Computed values

At the RPBE ΔSCF on r2SCAN+rVV10 geometries level, a surface Ni atom (bonded to 9 Ni, and to Ti of the adsorbate; level with the adsorbate-free surface's top heavy atom; one of 2 alike) beside the adsorbed product of the step Ti(NMe2)4 → Ti(NMe2)3* + NMe2* on clean Ni(111) (areal coverage of 1.20 per square nanometer) (remark: its lab check passed, but had no case like this; its calibration, in a metal, may not carry over; the product may have lower forms; about the mean of a spin-split line) shows a Ni 2p3/2 binding energy (referenced to the Fermi level, calibrated to one measured line) of 851.81 eV.